Calculated properties

Crystal & System & Functional & Remark & Stable charge state at the VBM of amorphous In$_3$GaZn$_2$O$_8$ [e] & q at E$_F$ = E$_{CBM}$ of amorphous In$_3$GaZn$_2$O$_8$ [e] \\
\hline
Ga on Hf's site near the interface of amorphous HfO2 on amorphous In3GaZn2O8 & 1.4 Å into the amorphous HfO2 from interface 1, at a site bonded to 6 O & DFT-HSE06 & one site in one model; shallow levels aren't counted & 0.00 & -1 \\
interstitial O near the interface of amorphous Al2O3 on amorphous In3GaZn2O8 & 1.3 Å into the amorphous Al2O3 from interface 1, bonded to 2 O at charge +2, bonded to 3 Al at charge -2 & DFT-r2SCAN & one site in one model; shallow levels aren't counted; includes a wider rearrangement of the stack; the defect moves or rebonds away from this site; its depth differs with its charge & 1 & -2 \\